First-principles data

Q: What does GGA-PBEsol give for the band of the bend of OH bonded to two Al (the highest in wavenumber of 3 such; 5 modes per cell) at the reacting site before the step O-H* + MoCl5 → O-MoCl4* + HCl on hydroxyl-terminated α-Al2O3(0001) (15.3 μ-OH/nm²) (1.4 nm² cell) (remark: such values missed their lab check in r2SCAN+rVV10)?
A: The mean harmonic wavenumber weighted by IR intensity is 905 1/cm.

Q: What does r²SCAN+rVV10 give for the band of the rock of NH2 bonded to Si (5 modes per cell) at the reacting site before the step N-H* + Hf(NMe2)4 → N-Hf(NMe2)3* + HNMe2 on (0001)-oriented β-Si3N4 with 6.0 NH2 and 6.0 NH surface species per nm² (1.5 nm² cell) (remark: such values missed their lab check in r2SCAN+rVV10)?
A: The mean harmonic wavenumber weighted by IR intensity is 868 1/cm and the harmonic wavenumber after deuteration (H → D) is 676 1/cm.

Q: What does GGA-PBEsol give for the band of the symmetric Si-H stretch of SiH2 bonded to C and Si (one mode per cell) at the reacting site before the step SiH2CH3* → SiH* + CH4(g) (at two bonded surface atoms (Si-SiH2CH3 and Si-H)) on otherwise H-terminated Si(110) (1.3 nm² cell)?
A: The ν̃_harm is 2121 1/cm.

Q: What does r²SCAN give for C on Si's site next to Mg on Si's site in α-quartz SiO2 (P3221) (charge -1, C1 symmetry, local vibrational mode: the 2nd highest of 2) (remark: its lab check passed, but had no case like this)?
A: The ν_harm is 1344 1/cm and the harmonic LVM frequency (defect carbon as ¹³C instead of ¹²C) is 1312 1/cm.